Calculated properties

Crystal; Symmetry; Case; Functional; Remark; Highest phonon wavenumber at q = 0 (without LO–TO splitting) [cm-1]
AgCuCl2; P3m1; -; PBE; without LO-TO splitting; 238
La2NP; R-3m; (0001) biaxial strain, ε∥ = +1%, ε⊥ = 0; PBE; without LO-TO splitting; 338